At the r²SCAN level, a neutral oxygen interstitial (O_i) in fcc tin (periodic cell with 27 atoms) (remark: doubtful) shows a near-Fermi-level density of states (DOS, window half-width ≈ 0.4 eV) of 0.535 states/eV per atom.

At the PET-OMat-S (machine-learned potential) level, a neutral Mo vacancy in NbMoS4 in P-3m1 (36-atom cell, from the pure elements) (remark: doubtful: it includes the strain energy of another functional's geometry) shows an E_f of 6.03 eV.

At the r²SCAN level, the α-germanium monotelluride (11-20) surface in R3m (10.4 Å thick) (remark: doubtful: it includes the strain energy of another functional's geometry) shows a surface energy σ of 0.30 J/m^2.

At the GGA-PBE level, a platinum dopant on a gold site (Pt_Au) in tetragonal FePd6Au in P4/mmm (substituted fraction x = 1/4) shows a substitutional energy of 0.17 eV.

At the HSE06@PBE level, a neutral molybdenum monovacancy (V_Mo) in a sheet of molybdenum disulphide (supercell of 36 atoms at an in-plane biaxial strain of +1.5%) (remark: doubtful) shows a calculated largest gap near EF of 0.833 eV.

At the GGA-PBEsol level, InGa2AlSb4 in P3m1 shows a volume of 30.2 Å3/atom.

At the r²SCAN level, the orthorhombic HfSnS4 (110) surface in Imma (5.2 Å thick) shows an electron affinity of 4.68 eV.

At the MEAM (force field) level, the (001) surface of Fe in Fm-3m (6.8 Å film) shows a surface energy σ of 2.35 J/m^2. When Fe (Im-3m) is measured, the mean surface energy is 2.1 J/m² (generally measured just below the melting point).

At the GGA-PBEsol level, Ge substituting for As in Na2Mn2AsSb in P4mm (1 in 4) shows a calculated E_gap (HOMO-LUMO) of 0.000 eV.

According to rigid-ion Morse (force field), the (0001) surface of α-quartz GeO2 in P3221 (9.6 Å film) has a surface energy σ of 1.22 J/m^2.

According to GGA-PBE, a neutral N vacancy (next to 3 In and 3 Sc) in Sc3InN4 in R-3m (32-atom cell, from the pure elements) (remark: doubtful: it includes the strain energy of another functional's geometry) has an E_f of 2.23 eV.

According to LDA, a two-dimensional crystal of rhombohedral GST124 in R3m (1-layer slab) (remark: doubtful) has an electron affinity of 4.28 eV.

At the GGA-PBE level, monoclinic Al5InAs5P in Cm shows a calculated Vickers hardness (empirical relation) of 5.765 GPa, a polycrystalline P-wave velocity of 5.554 km s⁻¹, a transverse sound velocity vt of the polycrystalline aggregate of 3.173 km s⁻¹ and a Debye temperature from elastic constants of 364.3 K.

According to r²SCAN, the orthorhombic TiTaW2 (010) surface in Cmm2 (6.8 Å thick) has a vacuum work function of 4.86 eV.

At the r²SCAN level, the (110) surface of HfZrC2 in P4/mmm (9.3 Å film) shows a near-Fermi-level density of states (DOS, window half-width ≈ 0.2 eV) of 0.132 states/eV per atom.

At the PBE+D3(BJ) level, a gallium dopant on a niobium site (Ga_Nb) in hexagonal TaNbSe2Te2 in P-6m2 (substituted fraction x = 1/4) shows a near-Fermi-level density of states (DOS, window half-width ≈ 0.4 eV) of 0.726 states/eV per atom.